DFT results

Calculations on HfBaN₂ (P4/nmm, tetragonal) with r²SCAN+rVV10 yield an electron DOS mass of 0.99 mₑ, an electron effective mass in the lightest direction of 0.21 mₑ, an energy separation to the next conduction band at the CBM of 0.15 eV, a hole density-of-states effective mass of 2.85 mₑ, a mh* along the lightest direction of 0.61 mₑ and a mh* along the heaviest direction of 3.56 mₑ.
With r²SCAN, of the electrons alone, at long wavelengths, we obtain for defect chalcopyrite zinc gallium selenide a birefringence Δn of 0.028 and a refraction index of 2.613.
With r²SCAN, we obtain for Cu₂HfSi₂ (I4/mmm, tetragonal) a smallest principal plasma frequency of 2.61 eV, a largest principal plasma frequency of 3.44 eV, a square root of the Fermi-surface average of v_F² of 5.17 10⁵ m/s, a ρλ product of 28.0 10⁻¹⁶ Ω m², a product of bulk resistivity and mean free path along the most favourable axis of 24.5 10⁻¹⁶ Ω m² and a resistivity–mean free path product along the least favorable axis of 39.2 10⁻¹⁶ Ω m².
With r²SCAN+rVV10, we obtain for Tl3MoO4(HTeO3)·2H2O (P1) an E_form of -1.24 eV/atom.